[DFT (LDA)] TaCrAs2 (P-3m1): magnetization M = 0.00 μB per atom
[DFT (PBEsol)] Pb2GeSiSe8 (C2/m): atomic volume = 24.9 Å³ per atom
[MACE-MPA-0+D3(BJ) (machine-learned potential)] selenium disulfide (C2), +1% strain applied along the [010] axis (remark: doubtful: it relaxed to a cell whose proportions differ from the given one's by over 8%): E(ε) − E(0) = 0.059 meV atom⁻¹, uniaxial stress σ (positive in tension) = 0.067 GPa
[DFT (r2SCAN)] MgCs2I2Cl2 (I4/mmm): max. Γ phonon freq. (computed cell) = 219.5 cm-1, excess enthalpy over a mechanical mixture of I4/mmm Cs2MgCl4 and I4/mmm Cs2MgI4 = -13.13 meV atom⁻¹
[vdW-DF-cx] CdAgLaSb2 (P3m1) (remark: doubtful: it includes the strain energy of another functional's geometry): formation enthalpy = -0.51 eV per atom
[DFT (PBEsol)] PdNb (P4/nmm): formation enthalpy = -0.29 eV per atom
[evGW0@r2SCAN] Zn4Mg2S5Se (P3m1): calculated smallest direct gap = 3.407 eV
[DFT (r2SCAN)] Sn3HfO8 (P2): max. Γ phonon freq. (computed cell) = 753.0 cm-1, excess enthalpy over a mechanical mixture of Pbcn SnO2 and Pbcn HfO2 = 9.752 meV atom⁻¹
[DFT (PBEsol)] K3F2Br (Immm): frequency of the lowest Γ-point optical mode (negative values denote imaginary frequencies) = 48.81 cm-1, orientationally averaged electronic relative permittivity ε_r,∞ = 2.262, long-wavelength refractive index n_∞ averaged over polarisation directions = 1.504
[DFT (LDA)] AgAuSn2 (P4/mmm): atomic volume = 20.5 Å³ per atom
[TM] ZrNbTa2Ge2 (P4mm): atomic volume = 17.7 Å³ per atom
[DFT (LDA)] MgB2GeO6 (R-3): formation enthalpy = -2.64 eV per atom
[DFT (PBEsol)] ZnIn3PSe4 (P1): formation enthalpy = -0.48 eV per atom
[DFT (r2SCAN)] Ba2BO3Br (P-3m1): formation enthalpy = -2.99 eV per atom
[DFT (PBEsol)] Bi2Sn2Mg (Cmc21), cell parameters taken from MgSn2Sb2: frequency of the lowest Γ-point optical mode (negative values denote imaginary frequencies) = 18.95 cm-1
[hybrid DFT (HSE06)] Ir3Ti2La (P4/mmm) (remark: without LO-TO splitting): ω_max(Γ) = 356 cm-1
[PET-OMat-S (machine-learned potential)] YPd2P2 (P4/mmm): modulus of rigidity (Hill average) = 32.29 GPa, polycrystalline Young's modulus (Hill) = 88.88 GPa, elastic modulus C11 = 174.7 GPa, elastic modulus C12 = 70.94 GPa, elastic modulus C13 = 98.45 GPa, elastic modulus C33 = 206.1 GPa
[optB88-vdW] SrAg2Se2 (P-3m1): Debye temperature from elastic constants = 192.8 K
[DFT (LDA)] Cd2MgBeTe4 (P-42m) (remark: doubtful): orientationally averaged electronic relative permittivity ε_r,∞ = 7.890, long-wavelength refractive index n_∞ averaged over polarisation directions = 2.809, birefringence Δn (n_e − n_o) = 0.018
[DFT (PBEsol)] cadmium orthogermanate (C2/m), cell parameters taken from Cd2HfO4: frequency of the lowest Γ-point optical mode (negative values denote imaginary frequencies) = -51.26 cm-1
[optB88-vdW] MnCr2Ta (F-43m): average DOS within approximately ±0.2 eV of the Fermi level = 0.724 states/eV per atom, average Fermi velocity = 2.172 10⁵ m/s
[hybrid DFT (HSE06)] dicopper tin trisulfide (Imm2) (remark: doubtful: it includes the strain energy of another functional's geometry): formation enthalpy = -0.43 eV per atom [experimental value: Cu2SnS3 (phase not stated): formation enthalpy -242.6 kJ/mol (298 K, EMF)]
[HSE06+D3(BJ)] tetraarsenic triselenide (R-3m), at 3 gigapascals: atomic volume = 20.1 Å³ per atom
[DFT (LDA)] Ga2NbMg (P4/mmm): average DOS within approximately ±0.2 eV of the Fermi level = 0.550 states/eV per atom, average Fermi velocity = 5.169 10⁵ m/s
[WC] PtPd3 (I4/mmm): average DOS within approximately ±0.2 eV of the Fermi level = 2.082 states/eV per atom, average Fermi velocity = 2.611 10⁵ m/s
[DFT (PBEsol)] SnCdCuAgTe4 (I-4), cell parameters taken from AgCuZnSnTe4 (remark: without LO-TO splitting): ω_max(Γ) = 197 cm-1
[PET-OMat-S (machine-learned potential)] MgPb3Se2Te2 (R3m): atomic volume = 30.4 Å³ per atom
[N12-SX] GaAg3 (P-6m2): calculated band gap E_g = 0.00 eV
[hybrid DFT (HSE06)] IrPt2Al2 (P-3m1): frequency of the lowest Γ-point optical mode (negative values denote imaginary frequencies) = 125.1 cm-1
[optPBE-vdW] Al4CuIr3 (P4/mmm): atomic volume = 13.7 Å³ per atom
[r2SCAN+rVV10] Pd2Zr (Fddd) (remark: doubtful: it includes the strain energy of another functional's geometry): formation enthalpy = -0.80 eV per atom
[DFT (r2SCAN)] CaLaIr2 (Fm-3m): calculated band gap E_g = 0.00 eV